Simulation summary

r²SCAN run on Ba3SrTa2O9 (P-3m1), +1% biaxial strain in the (0001) plane finished: E(ε) − E(0) = 1.883 meV per atom, average in-plane stress (tensile positive) = 1.942 GPa
AM05 run on trigonal GaAl2P3 (#156), uniaxially strained by -0.8% along [0001] finished: volume per atom = 20.3 Å3/atom
PBEsol+D3(BJ) run on Sn4SiGe3 (Cm), +1% uniaxial strain along [001] finished: computed bandgap energy = 0.00 eV
GGA-PBEsol run on orthorhombic NiFe3 (#47) (remark: doubtful) finished: magnetic moment = 0.67 Bohr magnetons per atom
HISS run on hexagonal ZrLiSi (#187) finished: lowest zone-centre optic mode frequency (negative when imaginary) = 178.6 1/cm
r²SCAN run on monoclinic SrCaAl2Si2O8F2 (#5), -0.75% isotropic strain within the (010) plane (remark: without LO-TO splitting) finished: highest phonon wavenumber at q = 0 (without LO–TO splitting) = 968 1/cm
r²SCAN run on monoclinic Be2Cd2SeS3 (#6) finished: lowest zone-centre optic mode frequency (negative when imaginary) = 50.08 1/cm, mean clamped-ion dielectric constant = 5.508, directionally averaged long-wavelength refractive index = 2.347
M06-SX run on monoclinic SrSn5Te6 (#12) finished: computed minimum vertical band gap = 0.793 eV